Computed values

Task: estimate the r2SCAN+rVV10 result for orthorhombic Cu3PSe4(010) covered by hexagonal Ti5Si3(0001).
Answer: minimum interfacial distance 2.36 Å and interface dipole potential -1.97 eV